Calculated properties

r2SCAN+rVV10 run on Mn2N [P-31m] finished: formation energy = -0.44 eV atom⁻¹
r²SCAN run on Nb4TaC4 [I4/m] finished: formation energy = -0.72 eV atom⁻¹
MACE-MPA-0 (machine-learned potential) run on HfMn2Hg3 [P4/mmm] finished: formation energy = 0.18 eV atom⁻¹
TM run on Sc3NiGa2Al3 [P-62m] (remark: doubtful: it includes the strain energy of another functional's geometry) finished: formation energy = -0.70 eV atom⁻¹